First-principles data

formula  case  functional  remark  result
substitutional H on an O site (H_O) in amorphous InGaZnO4 quenched at 270 K/ps  charge 0, with H bonded to Zn at 1.74 Å, In at 1.91 Å, and 2.85 Å from the nearest O  r²SCAN  a learned potential made the glass  Bader charge of H -0.45 e
a-SiO2 with a surface OH coverage of 4.1 per nm²  HfCl4 adsorbed on a full inhibitor layer of trimethoxy(phenyl)silane (bound by SiPh(OMe)3 + H* → SiC8H11O2* + CH4O; 2.1 per nm²), 1.45 nm² cell  transition-state theory on ωB97M-V//r2SCAN+rVV10  not checked against measurements; one patch of a glass that a learned potential made; the slab has a lower form; with estimated vibrations  Arrhenius activation energy of molecular desorption (250 °C) 1.65 eV; log10 of the rate constant of molecular desorption in s⁻¹ (150 °C) -0.9; log10 of the rate constant of molecular desorption in s⁻¹ (250 °C) 2.9; log10 of the rate constant of molecular desorption in s⁻¹ (350 °C) 5.4